DFT results

anatase TiO2 with 1 Ga for Ti and 1 P for Ti in 8 formula units, lowest arrangement found, stress-free, space group P1, the ideal anatase cell's axes a ≤ b, single domain at 0 K and fixed strain | DFT-LDA (remark: the same calculation in r2SCAN+rVV10 missed its lab check) | lowest principal static dielectric constant: 17.0 | intermediate principal static dielectric constant: 31.4 | static dielectric constant εs (largest principal component): 38.1
rutile-type TiO2 with 1 substitutional Y on the Ti sublattice and 1 interstitial H per 16-formula-unit cell, lowest arrangement found, stress-free, space group P1, the ideal rutile cell's axes a ≤ b, single domain at 0 K and fixed strain | r2SCAN+rVV10 with PBEsol's Born charges and ε∞ (remark: this method missed its lab check; the rutile cell can't hold a distortion that may lower it; the cell is polar, so this may be a frozen ferroelectric's response; undoped rutile TiO2 comes out much too soft) | lowest principal static dielectric constant: 171 | intermediate principal static dielectric constant: 231 | static dielectric constant εs (largest principal component): 287
perovskite-type SrTiO3/LaScO3 superlattice with (111) interfaces, 2 and 2 cation planes in turn, stress-free, space group P1, pseudocubic axes a ≤ b ≤ c, single domain at 0 K and fixed strain | DFT (PBEsol) (remark: the same calculation in r2SCAN+rVV10 missed its lab check; the cell is polar, so this may be a frozen ferroelectric's response; omits the quantum motion that keeps real SrTiO3 non-polar) | lowest principal static dielectric constant: 47.9 | intermediate principal static dielectric constant: 53.0 | static dielectric constant εs (largest principal component): 55.2
perovskite BaTiO3, (110) film clamped to the lattice of SrRuO3, space group Amm2, pseudocubic axes a ≤ b, single domain at 0 K and fixed strain | DFT (PBEsol) (remark: the same calculation in r2SCAN+rVV10 missed its lab check; the cell is polar, so this may be a frozen ferroelectric's response) | lowest principal static dielectric constant: 41.1 | intermediate principal static dielectric constant: 52.1 | static dielectric constant εs (largest principal component): 169
Ce-substituted anatase TiO2 (4 Ce on Ti sites per 8 formula units), one quasi-random cell, stress-free, space group P21, the ideal anatase cell's axes a ≤ b, single domain at 0 K and fixed strain | r2SCAN+rVV10 with PBEsol's Born charges and ε∞ (remark: this method missed its lab check; the anatase cell is probably only metastable; the anatase cell is partly reconstructed; functionals disagree on how polar it is) | lowest principal static dielectric constant: 20.7 | intermediate principal static dielectric constant: 23.3 | static dielectric constant εs (largest principal component): 34.6
perovskite SrHfO3 supercell of 8 formula units with 1 Hf replaced by Sc and 1 H added interstitially, lowest arrangement found, stress-free, space group P1, pseudocubic axes a ≤ b ≤ c, single domain at 0 K and fixed strain | DFT-LDA (remark: the same calculation in r2SCAN+rVV10 missed its lab check) | lowest principal static dielectric constant: 23.6 | intermediate principal static dielectric constant: 26.2 | static dielectric constant εs (largest principal component): 29.6
periodic stack of TiO2 and GeO2 (100) layers sharing one rutile lattice, 3 and 3 cation planes in turn, stress-free, space group P2/m, the ideal rutile cell's axes, single domain at 0 K and fixed strain | DFT (PBEsol) (remark: the same calculation in r2SCAN+rVV10 missed its lab check; undoped rutile TiO2 comes out much too soft) | lowest principal static dielectric constant: 29.6 | intermediate principal static dielectric constant: 48.5 | static dielectric constant εs (largest principal component): 204
Si-doped rutile TiO2 (3 Si replacing Ti in 8 formula units), one quasi-random cell, stress-free, space group P-1, the ideal rutile cell's axes a ≤ b, single domain at 0 K and fixed strain | r2SCAN+rVV10 with PBEsol's Born charges and ε∞ (remark: this method missed its lab check; functionals give different space groups; undoped rutile TiO2 comes out much too soft) | lowest principal static dielectric constant: 33.0 | intermediate principal static dielectric constant: 37.7 | static dielectric constant εs (largest principal component): 63.8
(Al + Sb)-doped rutile TiO2 (8-f.u. cell, Ti sites substituted with 1 Al and 1 Sb), lowest arrangement found, stress-free, space group Imm2, the ideal rutile cell's axes a ≤ b, single domain at 0 K and fixed strain | r2SCAN+rVV10 with PBEsol's Born charges and ε∞ (remark: this method missed its lab check; functionals disagree on whether it's polar; undoped rutile TiO2 comes out much too soft) | lowest principal static dielectric constant: 80.4 | intermediate principal static dielectric constant: 108 | static dielectric constant εs (largest principal component): 424
rutile TiO2 with 2 Al for Ti and 1 O vacancy in 8 formula units, lowest arrangement found, (101) film at -1% biaxial strain, space group P1, the ideal rutile cell's axes, single domain at 0 K and fixed strain | DFT (PBEsol) (remark: the same calculation in r2SCAN+rVV10 missed its lab check; undoped rutile TiO2 comes out much too soft) | lowest principal static dielectric constant: 28.5 | intermediate principal static dielectric constant: 30.9 | static dielectric constant εs (largest principal component): 73.4
periodic stack of TiO2 and ZrO2 (100) layers sharing one rutile lattice, 1 and 3 cation planes in turn, stress-free, space group P2, the ideal rutile cell's axes, single domain at 0 K and fixed strain | r2SCAN+rVV10 with PBEsol's Born charges and ε∞ (remark: this method missed its lab check; the cell is polar, so this may be a frozen ferroelectric's response; undoped rutile TiO2 comes out much too soft) | lowest principal static dielectric constant: 30.5 | intermediate principal static dielectric constant: 35.8 | static dielectric constant εs (largest principal component): 38.5
NdInO3 perovskite, stress-free, space group Pnma, pseudocubic axes a ≤ b ≤ c, single domain at 0 K and fixed strain | DFT (PBEsol) | lowest principal static dielectric constant: 18.9 | intermediate principal static dielectric constant: 21.9 | static dielectric constant εs (largest principal component): 26.2
TiO2 in the rutile structure with La on 2 of the Ti sites and 1 O site left vacant in 8 formula units, lowest arrangement found, (110) film at -2% biaxial strain, space group P1, the ideal rutile cell's axes a ≤ b, single domain at 0 K and fixed strain | DFT (PBEsol) (remark: the same calculation in r2SCAN+rVV10 missed its lab check; the rutile cell is probably only metastable; the rutile cell is partly reconstructed; for one orientation of the dopants; undoped rutile TiO2 comes out much too soft) | lowest principal static dielectric constant: 13.5 | intermediate principal static dielectric constant: 28.5 | static dielectric constant εs (largest principal component): 32.0
NaTaO3 perovskite, (001) film at +1% biaxial strain, space group P21/m, pseudocubic axes a ≤ b, single domain at 0 K and fixed strain | r2SCAN+rVV10 with PBEsol's Born charges and ε∞ (remark: this method missed its lab check; a very soft mode makes the permittivity uncertain normal to the film; the soft mode is very sensitive to the pseudopotentials) | lowest principal static dielectric constant: 91.9 | intermediate principal static dielectric constant: 223 | static dielectric constant εs (largest principal component): 1210
rutile TiO2, (110) film at +1% biaxial strain, space group Imma, the ideal rutile cell's axes a ≤ b, single domain at 0 K and fixed strain | DFT (PBEsol) (remark: the same calculation in r2SCAN+rVV10 missed its lab check; undoped rutile TiO2 comes out much too soft) | lowest principal static dielectric constant: 195 | intermediate principal static dielectric constant: 224 | static dielectric constant εs (largest principal component): 1830
rutile TiO2 with 2 Dy for Ti and 1 O vacancy in 8 formula units, lowest arrangement found, stress-free, space group Imm2, the ideal rutile cell's axes a ≤ b, single domain at 0 K and fixed strain | DFT-LDA (remark: the same calculation in r2SCAN+rVV10 missed its lab check; undoped rutile TiO2 comes out much too soft) | lowest principal static dielectric constant: 14.1 | intermediate principal static dielectric constant: 40.5 | static dielectric constant εs (largest principal component): 46.0
rutile TiO2 with 1 Gd for Ti and 1 interstitial H in 8 formula units, lowest arrangement found, stress-free, space group P1, the ideal rutile cell's axes a ≤ b, single domain at 0 K and fixed strain | r2SCAN+rVV10 with PBEsol's Born charges and ε∞ (remark: this method missed its lab check; the cell is polar, so this may be a frozen ferroelectric's response; undoped rutile TiO2 comes out much too soft) | lowest principal static dielectric constant: 27.7 | intermediate principal static dielectric constant: 63.9 | static dielectric constant εs (largest principal component): 88.9
perovskite NdScO3, stress-free, space group Pnma, pseudocubic axes a ≤ b ≤ c, single domain at 0 K and fixed strain | DFT (PBEsol) | lowest principal static dielectric constant: 23.1 | intermediate principal static dielectric constant: 25.4 | static dielectric constant εs (largest principal component): 27.0
rutile TiO2, (110) film clamped to the lattice of SnO2, space group Ima2, the ideal rutile cell's axes a ≤ b, single domain at 0 K and fixed strain | DFT (PBEsol) (remark: the same calculation in r2SCAN+rVV10 missed its lab check; the cell is polar, so this may be a frozen ferroelectric's response; undoped rutile TiO2 comes out much too soft) | lowest principal static dielectric constant: 37.8 | intermediate principal static dielectric constant: 62.0 | static dielectric constant εs (largest principal component): 119
Sn-substituted anatase TiO2 (5 Sn on Ti sites per 8 formula units), one quasi-random cell, stress-free, space group P2, the ideal anatase cell's axes a ≤ b, single domain at 0 K and fixed strain | DFT-LDA (remark: the same calculation in r2SCAN+rVV10 missed its lab check) | lowest principal static dielectric constant: 11.6 | intermediate principal static dielectric constant: 15.1 | static dielectric constant εs (largest principal component): 16.7
BaTiO3 in the perovskite structure with 1 vacant Ba site and 1 vacant O site for every 8 formula units, lowest arrangement found, stress-free, space group Cm, pseudocubic axes a ≤ b ≤ c, single domain at 0 K and fixed strain | r2SCAN+rVV10 with PBEsol's Born charges and ε∞ (remark: this method missed its lab check; the cell is polar, so this may be a frozen ferroelectric's response) | lowest principal static dielectric constant: 20.5 | intermediate principal static dielectric constant: 65.9 | static dielectric constant εs (largest principal component): 88.7
TiO2 in the rutile structure with Y on 2 of the Ti sites and 1 O site left vacant in 8 formula units, lowest arrangement found, (101) film clamped to the lattice of RuO2, space group P1, the ideal rutile cell's axes, single domain at 0 K and fixed strain | r2SCAN+rVV10 with PBEsol's Born charges and ε∞ (remark: this method missed its lab check; the rutile cell is partly reconstructed; the cell is polar, so this may be a frozen ferroelectric's response; undoped rutile TiO2 comes out much too soft) | lowest principal static dielectric constant: 20.6 | intermediate principal static dielectric constant: 34.5 | static dielectric constant εs (largest principal component): 62.0
TiO2 in the rutile structure with Al on 2 of the Ti sites and 1 O site left vacant in 16 formula units, one quasi-random cell, stress-free, space group Cm, the ideal rutile cell's axes a ≤ b, single domain at 0 K and fixed strain | DFT-LDA (remark: the same calculation in r2SCAN+rVV10 missed its lab check; the cell is polar, so this may be a frozen ferroelectric's response; undoped rutile TiO2 comes out much too soft) | lowest principal static dielectric constant: 67.4 | intermediate principal static dielectric constant: 152 | static dielectric constant εs (largest principal component): 160
rutile-type TiO2 with 1 substitutional Al on the Ti sublattice and 1 interstitial H per 8-formula-unit cell, lowest arrangement found, (110) film clamped to the lattice of SnO2, space group P1, the ideal rutile cell's axes a ≤ b, single domain at 0 K and fixed strain | DFT-LDA (remark: the same calculation in r2SCAN+rVV10 missed its lab check; the cell is polar, so this may be a frozen ferroelectric's response; undoped rutile TiO2 comes out much too soft) | lowest principal static dielectric constant: 49.8 | intermediate principal static dielectric constant: 50.0 | static dielectric constant εs (largest principal component): 65.7
perovskite CaTiO3 with 1 Ga for Ti and 1 Nb for Ti in 8 formula units, lowest arrangement found, stress-free, space group P1, pseudocubic axes a ≤ b ≤ c, single domain at 0 K and fixed strain | DFT-LDA (remark: the same calculation in r2SCAN+rVV10 missed its lab check; functionals disagree on how polar it is; the cell is polar, so this may be a frozen ferroelectric's response; r2SCAN+rVV10 overestimates undoped CaTiO3's permittivity) | lowest principal static dielectric constant: 154 | intermediate principal static dielectric constant: 166 | static dielectric constant εs (largest principal component): 228
rutile TiO2:Sc (3 Sc_Ti + 1 Sc_i per 12 f.u.), lowest arrangement found, stress-free, space group P1, the ideal rutile cell's axes a ≤ b, single domain at 0 K and fixed strain | DFT (PBEsol) (remark: the same calculation in r2SCAN+rVV10 missed its lab check; the rutile cell can't hold a distortion that may lower it; undoped rutile TiO2 comes out much too soft) | lowest principal static dielectric constant: 37.8 | intermediate principal static dielectric constant: 43.9 | static dielectric constant εs (largest principal component): 86.2
rutile TiO2 with 1 Al for Ti and 1 interstitial H in 8 formula units, lowest arrangement found, (001) film at -2% biaxial strain, space group P1, the ideal rutile cell's axes a ≤ b, single domain at 0 K and fixed strain | r2SCAN+rVV10 with PBEsol's Born charges and ε∞ (remark: this method missed its lab check; undoped rutile TiO2 comes out much too soft) | lowest principal static dielectric constant: 61.0 | intermediate principal static dielectric constant: 104 | static dielectric constant εs (largest principal component): 129
perovskite-phase CaTiO3 with Mg occupying 1 of the Ca sites in 8 formula units, stress-free, space group Pm, pseudocubic axes a ≤ b ≤ c, single domain at 0 K and fixed strain | DFT-LDA (remark: the same calculation in r2SCAN+rVV10 missed its lab check; the cell is polar, so this may be a frozen ferroelectric's response; r2SCAN+rVV10 overestimates undoped CaTiO3's permittivity) | lowest principal static dielectric constant: 113 | intermediate principal static dielectric constant: 138 | static dielectric constant εs (largest principal component): 153
rutile TiO2 with 1 Y for Ti and 1 V for Ti in 8 formula units, lowest arrangement found, stress-free, space group Cm, the ideal rutile cell's axes a ≤ b, single domain at 0 K and fixed strain | r2SCAN+rVV10 with PBEsol's Born charges and ε∞ (remark: this method missed its lab check; functionals give different forms of the rutile cell; the cell is polar, so this may be a frozen ferroelectric's response; undoped rutile TiO2 comes out much too soft) | lowest principal static dielectric constant: 22.4 | intermediate principal static dielectric constant: 76.3 | static dielectric constant εs (largest principal component): 89.2
Ruddlesden–Popper (RP) compound Sr4Ti3O10, stress-free, space group Cmce, the ideal Ruddlesden-Popper cell's axes a ≤ b, single domain at 0 K and fixed strain | DFT (PBEsol) (remark: the same calculation in r2SCAN+rVV10 missed its lab check; a very soft mode makes the permittivity uncertain along one axis; functionals disagree over twofold along one direction; the soft mode is very sensitive to the pseudopotentials) | lowest principal static dielectric constant: 39.9 | intermediate principal static dielectric constant: 650 | static dielectric constant εs (largest principal component): 790
periodic stack of TiO2 and GeO2 (001) layers sharing one rutile lattice, 1 and 3 cation planes in turn, stress-free, space group Cmmm, the ideal rutile cell's axes a ≤ b, single domain at 0 K and fixed strain | r2SCAN+rVV10 with PBEsol's Born charges and ε∞ (remark: this method missed its lab check; undoped rutile TiO2 comes out much too soft) | lowest principal static dielectric constant: 18.1 | intermediate principal static dielectric constant: 22.4 | static dielectric constant εs (largest principal component): 26.0
perovskite SrTiO3 with 1 Mg for Ti and 1 W for Ti in 4 formula units, lowest arrangement found, stress-free, space group P-1, pseudocubic axes a ≤ b ≤ c, single domain at 0 K and fixed strain | DFT-LDA (remark: the same calculation in r2SCAN+rVV10 missed its lab check; functionals disagree over twofold along one direction; omits the quantum motion that keeps real SrTiO3 non-polar) | lowest principal static dielectric constant: 76.8 | intermediate principal static dielectric constant: 107 | static dielectric constant εs (largest principal component): 110